DFT results

r²SCAN+rVV10 predicts that the (110) surface of Pt4NiAu [P4/mmm] (7.8 Å film) has a vacuum work function of 5.49 eV.
PBEsol predicts that the (10-10) surface of TaWGe [P-62m] (12.2 Å film) has a vacuum work function of 4.65 eV.
HSE03 predicts that tetragonal Au2IrMg3(1 1 0) surface [P4/mmm] (4.4 Å film) has a vacuum work function of 3.63 eV.
SCAN+rVV10 gives tetragonal Mo5V4(1 1 0) surface [I4/mmm] (12.9 Å film) a vacuum work function of 4.76 eV.
AM05 gives monoclinic AuPd5(1 0 0) surface [C2/m] (6.8 Å film) a vacuum work function of 5.22 eV.
HSE06 gives a (110) film of Ta4WMo (about 9 Å thick, with Cr for the outermost W) (remark: doubtful) a vacuum work function of 4.65 eV.
PBEsol predicts that hexagonal AsLaPt(11-20) surface [P-6m2] (8.7 Å film) has a vacuum work function of 3.71 eV.
optB88-vdW predicts that tetragonal BNbV(1 0 0) surface [I4/mmm] (8.2 Å film) has a vacuum work function of 3.74 eV.
r²SCAN predicts that tetragonal FeIr4Ru4(1 0 1) surface [I4/mmm] (13.6 Å film) (remark: doubtful) has a vacuum work function of 4.92 eV.
HSE12s predicts that a (100) film of SrRhZn (about 9 Å thick (on the ordered crystal's own axes)) has a vacuum work function of 2.95 eV.
PBEsol gives the (11-20) surface of Zr4C2TeSe [P-6m2] (6.9 Å film) a vacuum work function of 3.73 eV.
r²SCAN gives monoclinic SrZn3(1 0 0) surface [C2/m] (6.1 Å film) a vacuum work function of 2.61 eV.
PBEsol gives a (110) film of La4Sc (about 8 Å thick ({100} on the underlying cubic axes), with Lu for the outermost La) a vacuum work function of 2.90 eV.
MVS gives a (010) surface slab of InSn5 (about 14 Å thick ({110} on the underlying tetragonal axes)) a vacuum work function of 4.19 eV.
r²SCAN predicts that tetragonal Al5Co4Nb(1 1 0) surface [P4/mmm] (4.0 Å film) has a vacuum work function of 4.63 eV.
PBEsol gives tetragonal Co2Ti2Y(1 0 0) surface [I4/mmm] (4.1 Å film) a vacuum work function of 3.23 eV.
r²SCAN predicts that a (0001) film of Pt2AuSn4 (about 9 Å thick (on the ordered crystal's own axes), with Al for the outermost Sn) has a vacuum work function of 4.52 eV.
optPBE-vdW predicts that the (100) surface of CdSnZn2Te4 [C2/m] (13.7 Å film) has a vacuum work function of 4.72 eV.
PBEsol predicts that orthorhombic AuMg2Sr(1 1 0) surface [Cmcm] (8.2 Å film) has a vacuum work function of 3.53 eV.
r²SCAN-L gives tetragonal Ge2HfNi2(1 0 0) surface [P4/nmm] (7.5 Å film) a vacuum work function of 4.27 eV.
HSE12s+SOC gives cubic NbW3(1 1 0) surface [Fm-3m] (9.0 Å film) a vacuum work function of 4.76 eV.
SG4 gives tetragonal Ag8Al(0 0 1) surface [I4/mmm] (4.1 Å film) (remark: doubtful) a vacuum work function of 4.28 eV.
PBEsol gives the (10-10) surface of Y3Ir2NiAl3 [P-62m] (17.9 Å film) a vacuum work function of 3.17 eV.
SOGGA predicts that a (100) surface slab of AlCaPt (about 7 Å thick, with Sn for the outermost Al) has a vacuum work function of 3.94 eV.
PBEsol predicts that a (100) surface slab of La3Pd (about 7 Å thick, with Ce for the outermost La) has a vacuum work function of 3.01 eV.
LDA predicts that trigonal Al3NbTi2(11-20) surface [P-3m1] (6.8 Å film) has a vacuum work function of 4.27 eV.
HSE06 predicts that a (001) surface slab of InSn2 (about 7 Å thick) has a vacuum work function of 3.99 eV.
LDA gives the (11-20) surface of SrCa2Zn2Ga2 [R-3m] (11.2 Å film) a vacuum work function of 2.87 eV.
MS-B86bl gives a (110) surface slab of IrYb (about 12 Å thick, with Co for the outermost Ir) (remark: doubtful) a vacuum work function of 2.45 eV.
SOGGA gives a neutral v_Sb center (site 2 of 2) in a sheet of S3Sb2 (30-atom cell) a vacuum work function of 5.29 eV.
PBEsol predicts that the (11-20) surface of Hf2PbC [P63/mmc] (8.3 Å film) has a vacuum work function of 3.75 eV.
HSE06 gives hexagonal SeZr2(11-20) surface [P63/mmc] (5.2 Å film) a vacuum work function of 3.55 eV.